First-principles data

compound & symmetry & system & functional & remark & result \\
\hline
Al1 Ga3 P4 & Cm & +2% (010) biaxial strain, out-of-plane dimension fixed & MS2 & - & hole mass (harmonic mean over directions) 0.277 m_e \\
CsFeS2 & Immm & +1.5% uniaxial strain along [010] & r2SCAN+rVV10 & doubtful & hole mass (harmonic mean over directions) 1.444 m_e \\
Ga5P2As3 & R3m & +2.25% uniaxial strain along [11-20] & PBE+D3(BJ) & - & hole mass (harmonic mean over directions) 0.118 m_e \\
Al2 O5 Zn2 & P63/mmc & biaxial ε∥ = -2%, (10-10) plane & GGA-PBEsol & - & hole mass (harmonic mean over directions) 1.804 m_e; energy relative to the unstrained cell 7.258 meV/atom; mean in-plane stress, positive in tension -5.492 GPa \\
willemite-II silicon nitride & - & - & GFN1-xTB (tight binding) & doubtful & hole mass (harmonic mean over directions) 2.371 m_e \\
Mo3 S5 Se3 W1 & Cm & biaxial ε∥ = +0.8%, (100) plane & PBE+D3(BJ) & - & hole mass (harmonic mean over directions) 0.736 m_e; energy relative to the unstrained cell 1.853 meV/atom; mean in-plane stress, positive in tension 2.019 GPa \\
Mo1 S4 W1 & Pm & - & r²SCAN & - & hole mass (harmonic mean over directions) 0.639 m_e \\
Cs2 I6 Li1 Sb1 & Fm-3m & biaxial ε∥ = +0.75%, (001) plane & PBE+D4 & doubtful & hole mass (harmonic mean over directions) 0.906 m_e \\
Ge3 Si7 & R3m & - & GGA-PBE & - & hole mass (harmonic mean over directions) 0.171 m_e \\
AgAlS2 (silver aluminum sulfide) & P3m1 & +2% uniaxial deformation along [1-100] & GGA-PBE & doubtful & hole mass (harmonic mean over directions) 0.712 m_e \\
ZrSn3S8 & R-3m & - & GGA-PBEsol & - & hole mass (harmonic mean over directions) 0.956 m_e; shear modulus (Hill average) 24.39 GPa; Young's modulus (Hill average) 60.84 GPa; elastic constant C11 76.71 GPa; elastic constant C12 22.80 GPa \\
Sn3ZnO4 & R3m & - & rev-vdW-DF2 & - & hole mass (harmonic mean over directions) 1.537 m_e \\